Computed values

At the DFT (r2SCAN) level, tetragonal CaGaRh (P4/nmm, tetragonal) shows a shear modulus of 36.4 GPa, a Young's modulus of elasticity of 90.7 GPa, a lateral contraction ratio ν of 0.25, a mass density of 5.60 g/cc, a K of 57.1 GPa and a universal anisotropy index A^U of 0.52.

At the DFT (r2SCAN) level, tetragonal O4PdTi (I41md, tetragonal) shows a shear modulus of 82.8 GPa, a Young's modulus of elasticity of 222 GPa, a lateral contraction ratio ν of 0.34, a mass density of 5.72 g/cc, a K of 226 GPa and a universal anisotropy index A^U of 4.9.

At the DFT (r2SCAN) level, orthorhombic Hf5In4Rh2 (Pbam, orthorhombic) shows a shear modulus of 63.3 GPa, a Young's modulus of elasticity of 163 GPa, a lateral contraction ratio ν of 0.28, a mass density of 11.7 g/cc, a K of 125 GPa and a universal anisotropy index A^U of 0.15.

At the DFT (r2SCAN) level, triclinic Ag4P3Se4 (P-1, triclinic) shows a shear modulus of 14.5 GPa, a Young's modulus of elasticity of 37.6 GPa, a lateral contraction ratio ν of 0.29, a mass density of 5.40 g/cc, a K of 29.2 GPa and a universal anisotropy index A^U of 0.83.

At the DFT (r2SCAN) level, hexagonal Ga2Pr (P6/mmm, hexagonal) shows a shear modulus of 61.2 GPa, a Young's modulus of elasticity of 145 GPa, a lateral contraction ratio ν of 0.18, a mass density of 6.77 g/cc, a K of 74.8 GPa and a universal anisotropy index A^U of 0.13.

According to DFT (r2SCAN), tetragonal B2GeMg2Rh5 (P4/mbm, tetragonal) has a shear modulus of 99.0 GPa, a Young's modulus of elasticity of 256 GPa, a lateral contraction ratio ν of 0.29, a mass density of 8.62 g/cc, a K of 207 GPa and a universal anisotropy index A^U of 0.15.

According to DFT (r2SCAN), YFe2Ga (Pmma) has a shear modulus of 54.8 GPa, a Young's modulus of elasticity of 136 GPa, a lateral contraction ratio ν of 0.24, a mass density of 6.55 g/cc, a K of 88.6 GPa and a universal anisotropy index A^U of 0.40.

According to DFT (r2SCAN), Hf4Bi3 (I-43d) has a shear modulus of 52.2 GPa, a Young's modulus of elasticity of 133 GPa, a lateral contraction ratio ν of 0.28, a mass density of 13.3 g/cc, a K of 99.3 GPa and a universal anisotropy index A^U of 0.34.

According to r²SCAN+rVV10, triclinic C4H10O (P1, triclinic) has a shear modulus of 5.1 GPa, a Young's modulus of elasticity of 13.4 GPa, a lateral contraction ratio ν of 0.31, a mass density of 1.12 g/cc, a K of 11.1 GPa and a universal anisotropy index A^U of 5.8.

At the r²SCAN+U level, Ba2La2NiTe2O12 (R-3) shows a shear modulus of 56.2 GPa, a Young's modulus of elasticity of 144 GPa, a lateral contraction ratio ν of 0.28, a mass density of 6.76 g/cc, a K of 107 GPa and a universal anisotropy index A^U of 0.36.

At the DFT (r2SCAN) level, La3Co7B2 (C2/m) shows a shear modulus of 43.0 GPa, a Young's modulus of elasticity of 114 GPa, a lateral contraction ratio ν of 0.32, a mass density of 8.32 g/cc, a K of 102 GPa and a universal anisotropy index A^U of 0.53.

At the DFT (r2SCAN) level, trigonal Mg6Pd2Zn (P-3m1, trigonal) shows a shear modulus of 30.5 GPa, a Young's modulus of elasticity of 79.2 GPa, a lateral contraction ratio ν of 0.30, a mass density of 4.40 g/cc, a K of 65.1 GPa and a universal anisotropy index A^U of 1.6.